Within r2SCAN+rVV10, C₇H₁₅B₁₀N (space group P1̄) is found to have a N 2p electron count per atom (filled states) of 3.5 and an occupied N 2p band center relative to the valence band maximum of -2.72 eV. Within r2SCAN+rVV10, Au₄AgSr₂Sb₃ (space group P4̄m2) is found to have a color coordinate L* of 76, an a* coordinate in CIELAB color space of -1, a yellowness (b*) of -1 and a C* of 1. Within r2SCAN, Cu₅La₂Ge₃ (space group Ibam) is found to have a La 5d contribution to N(E_F) in states per eV per La atom of 0.84, a La 4f contribution to N(E_F) in states per eV per La atom of 0.093, a Cu 3d contribution to N(E_F) in states per eV per Cu atom of 0.15, a Ge 4s contribution to N(E_F) in states per eV per Ge atom of 0.035 and a Ge 4p contribution to N(E_F) in states per eV per Ge atom of 0.47. CrLuO₂ (space group P2/c) was studied in r2SCAN+U, where its Lu 5d electron count per atom (filled states) equals 1.3, its occupied Lu 5d band center relative to the valence band maximum equals -4.90 eV, its Lu 4f electron count per atom (filled states) equals 14, its occupied Lu 4f band center relative to the valence band maximum equals -3.78 eV, its Cr 3d electron count per atom (filled states) equals 4.7 and its occupied Cr 3d band center relative to the valence band maximum equals -1.37 eV. Cs3NpO2Cl4 (space group C2/c) was studied in r2SCAN+rVV10 shifted to the HSE06 gap, where its n(0) equals 1.63, its ε_∞ equals 2.66, its n(589 nm) equals 1.65, its optical anisotropy Δn in the long-wavelength limit equals 0.040, its optical anisotropy Δn (589 nm) equals 0.040 and its Abbe number equals 58. Au₂AgLa₂ (space group P4/mbm) was studied in r2SCAN, where its elastic stiffness constant C11 equals 80.3 GPa, its elastic stiffness constant C12 equals 62.6 GPa, its elastic stiffness constant C13 equals 63.4 GPa, its elastic stiffness constant C33 equals 102 GPa, its elastic stiffness constant C44 equals 23.8 GPa and its elastic stiffness constant C66 equals 23.4 GPa. Ni₂MgTl₃F₉ (space group P3̄m1) was studied in r2SCAN+U, where its energy above the convex hull equals 2 meV per atom, its calculated density equals 7.51 g cm⁻³ and its SOC-corrected formation energy equals -2.437 eV atom⁻¹. KLiPaSe3 (space group P21/m) was studied in r2SCAN+rVV10, where its volume per atom equals 28.7 Å3/atom. Within r2SCAN shifted to the HSE06 gap, IrPt₃O₈ (space group P6₃mc) is found to have a n(0) of 3.05, an ε_∞ of 9.28, a n(589 nm) of 2.35, an optical anisotropy Δn in the long-wavelength limit of 0.260, an optical anisotropy Δn (589 nm) of 0.451 and a photon energy at which the direct absorption coefficient reaches 1 μm⁻¹ of 1.51 eV. TcCuKCl₆ (space group P3̄1c) was studied in r2SCAN+rVV10, where its electron band mass equals 6.80 m₀. Within r2SCAN+rVV10, Na2Sr3PaSe6 (space group C2/m) is found to have an electron band mass of 5.20 m₀. Ca2Au3ZnGa4 (space group P-4m2) was studied in r2SCAN, where its computed band-gap energy (incl. SOC) equals 0.00 eV.